DFT results

transition-state theory on rev-vdW-DF2//r2SCAN+rVV10 predicts that the reaction O-H* + Hf(OiPr)4 → O-Hf(OiPr)3* + iPrOH (Hf(OiPr)4 = tetraisopropoxohafnium) at a full inhibitor layer of bis(dimethylamino)dimethylsilane (bound by SiMe2(NMe2)2 + H* → SiC4H12N* + C2H7N; 1.7 per nm²), less one molecule per cell, on amorphous HfO$_{2}$ with 6.7 OH/nm² (at a gas pressure of 10 Pa, in a 1.19 nm² simulation cell) (remark: not checked against measurements; one patch of a glass that a learned potential made; with estimated vibrations) has a common logarithm of the rate coefficient for the reverse process (per second) at 250 °C of 8.7, an Arrhenius activation energy for desorption of the gaseous product at 250 °C of 0.52 eV, a log10 of the rate coefficient for desorption of the gaseous product in s⁻¹ at 250 °C of 12.4 and a log10 of the reactive uptake coefficient at 250 °C of -0.1.